Computed values

When Pb4C3Ge in P-4m2 (at 2 GPa) is calculated with PBEsol (remark: doubtful), the density of electronic states g(E) within roughly 0.2 eV on either side of the Fermi level is 0.153 states/eV per atom.